compound & theory & remark & result \\
\hline
asymmetric Σ9 [1-10] (111)//(-1-15) tilt boundary in face-centered cubic rhodium & r2SCAN + Landauer transport & this method missed its lab check & specific resistance 0.349 fΩ m²; mean electron reflection probability (incident from the (111) grain) 42.5 %; mean electron reflection probability (incident from the (-1-15) grain) 46.4 %; Landauer conductance per area 1.272 ×10¹⁵ S/m² \\
Σ57 (774)[1-10] symmetric tilt grain boundary in bcc Mo & LAK + Landauer transport & the same calculation in r2SCAN missed its lab check & specific resistance 0.981 fΩ m²; mean electron reflection probability 53.1 %; Landauer conductance per area 0.5411 ×10¹⁵ S/m² \\